Calculated properties

Crystal & Space group & System & Method & Remark & Result \\
\hline
ordered Ta₂Mo₀.₅W₀.₅ & Cmmm & - & GGA-PBEsol & - & calculated VBM–CBM gap 0.00 eV \\
Ag-Al compound Ag₄Al₃ & Immm & under biaxial strain of +2% in the (001) plane, other dimensions fixed & r²SCAN & - & average nearest-neighbor distance 2.759 Å; smallest first-neighbour distance of silver 2.725 Å; maximum first-shell Ag–neighbour separation r_max 3.035 Å \\
Zn7Sn3 & C2/m & - & r²SCAN & doubtful: it relaxed to a cell whose proportions differ from the given one's by over 8% & softest optical mode frequency at q = 0 (negative if unstable) -42.36 cm⁻¹ \\
SrLu₂S₂H₄ & I4/mmm & [100] axis strained uniaxially by -0.5% & CHGNet 0.3.0 (machine-learned potential) & without LO-TO splitting & ω_max(Γ) 1139 cm⁻¹ \\
D022 NbAl₃ & - & [100] axis strained uniaxially by -0.5% & PET-OMat-S (machine-learned potential) & - & softest optical mode frequency at q = 0 (negative if unstable) 175.8 cm⁻¹ \\
SnPbCd₂SeTe₃ & Pm & - & HSE & - & calculated direct band gap 1.228 eV \\
Li-Ba-Cu-Bi compound LiBa₂CuBi₂ & P-6m2 & - & HSE & doubtful: it includes the strain energy of another functional's geometry & formation energy -0.86 eV per atom \\
CaAuBi & P63mc & on the lattice of CaAuSb & GGA-PBEsol & - & average nearest-neighbor distance 2.868 Å; ⟨d_NN⟩ (Bi site, 10-fold coordination) 3.118 Å \\
ordered Zn₀.₅Cd₀.₅At₂ & P222₁ & strained +5.4% in shear between [010] and [001] & HSEsol & - & calculated direct band gap 2.518 eV \\
YZn₂Ge (yttrium zinc germanide) & P4/mmm & (001)-plane biaxial strain: +2.4% & GGA-PBEsol & - & softest optical mode frequency at q = 0 (negative if unstable) 52.28 cm⁻¹ \\
Fe2NiSi & F-43m & - & GGA-PBEsol & - & softest optical mode frequency at q = 0 (negative if unstable) 233.3 cm⁻¹ \\
RhAl3 & P4/nmm & - & PET-OMat-S (machine-learned potential) & - & bulk modulus B 110 GPa \\